α-quartz SiO2(10-10) with 7.6 vicinal silanols per nm², etch step (*O)2Si(OH)2 + H2O(g) → (*O)Si(OH)3 + *OH (H2O breaking the Si-O back bond, with a neighbouring group of the surface as the proton's relay; once the site has reacted with 1 H2O), 1.31 nm² cell; transition-state theory on RPBE//r2SCAN+rVV10 (remark: r2SCAN+rVV10 missed its lab check on barriers; a higher saddle may lie on the way); log10 of the rate of crossing the barrier in s⁻¹ (from the gas at 1 Torr, per free site, 25 °C): -24.5; log10 of the rate of crossing the barrier in s⁻¹ (from the gas at 1 Torr, per free site, 250 °C): -13.6; log10 of the rate of crossing the barrier in s⁻¹ (from the gas at 1 Torr, per free site, 600 °C): -7.8; log10 of the rate constant of crossing the barrier in s⁻¹ (from the adsorbed state, 25 °C): -18.3; log10 of the rate constant of crossing the barrier in s⁻¹ (from the adsorbed state, 250 °C): -5.6